DFT results

a regular La-O bond near the interface of amorphous La2O3 on amorphous SiO2, 0.1 Å into the amorphous SiO2 from interface 1, total charge 0, reaction: La-O + H2O → La-OH + H-O by r2SCAN+rVV10 (remark: one path at one site in one model; the bonds that change differ from those named; an end point may not be fully relaxed; not checked against measurements) => initial-state energy, E$_{IS}$, with the lone neutral site and H$_2$O in the gas phase as the energy zero -0.94 eV, E$_{TS}$ relative to neutral site + H$_2$O(g) 1.76 eV, relative energy of the final state (zero: separated neutral site and H$_2$O gas molecule) 1.60 eV
V_O near the orthorhombic HfO$_2$(100)/amorphous SiO$_2$ interface, 1.9 Å into the amorphous SiO2 from interface 1, total charge 0, reaction: Si-Si + H2O → Si-OH + H-Si by r2SCAN+rVV10 (remark: one path at one site in one model; the bonds that change differ from those named; not checked against measurements) => initial-state energy, E$_{IS}$, with the lone neutral site and H$_2$O in the gas phase as the energy zero -1.05 eV, E$_{TS}$ relative to neutral site + H$_2$O(g) 1.16 eV, relative energy of the final state (zero: separated neutral site and H$_2$O gas molecule) -0.54 eV
O vacancy near the interface of SiO$_2$ on polar 4H-SiC surfaces, 1.2 Å into the amorphous SiO2 from interface 2, the C face, (000-1), of 4H-SiC against SiO2, total charge 0, reaction: Si-Si + H2O → Si-OH + H-Si by r2SCAN+rVV10 (remark: one path at one site in one model; not checked against measurements) => initial-state energy, E$_{IS}$, with the lone neutral site and H$_2$O in the gas phase as the energy zero -0.69 eV, relative energy of the final state (zero: separated neutral site and H$_2$O gas molecule) -2.98 eV
a regular Hf-O bond near the interface of HfSiO4 on Si(001), 1.4 Å into the amorphous HfSiO4 from interface 1, the upper (001) face of Si against HfSiO4, total charge 0, reaction: Hf-O + H2O → Hf-OH + H-O by r2SCAN+rVV10 (remark: one path at one site in one model; the bonds that change differ from those named; not checked against measurements) => initial-state energy, E$_{IS}$, with the lone neutral site and H$_2$O in the gas phase as the energy zero -0.55 eV, E$_{TS}$ relative to neutral site + H$_2$O(g) 1.24 eV, relative energy of the final state (zero: separated neutral site and H$_2$O gas molecule) 0.69 eV
near-interfacial V_O in Si$_{0.5}$Ge$_{0.5}$(001)/SiO$_2$/HfO$_2$ (Si$_{0.5}$Ge$_{0.5}$ pseudomorphic to Si), 0.7 Å into the amorphous SiO2 from interface 1, the upper (001) face of Si0.5Ge0.5 against SiO2, total charge 0, reaction: Si-Si + H2O → Si-OH + H-Si by HSE (remark: one path at one site in one model; not checked against measurements) => initial-state energy, E$_{IS}$, with the lone neutral site and H$_2$O in the gas phase as the energy zero 0.04 eV, E$_{TS}$ relative to neutral site + H$_2$O(g) 0.85 eV, relative energy of the final state (zero: separated neutral site and H$_2$O gas molecule) -1.24 eV